With PBE0-D3(BJ), we obtain for the gas-phase reaction Al(CH3CH2CH2CH2)(CH3)2 → Al(CH3) + CH3CH2CH2CH2CH3 (remark: not checked against measurements) a molar reaction enthalpy at 298 K of 147.1 kJ/mol and a reaction entropy ΔS at T = 298 K and p = 1 bar of 135 J/(mol K).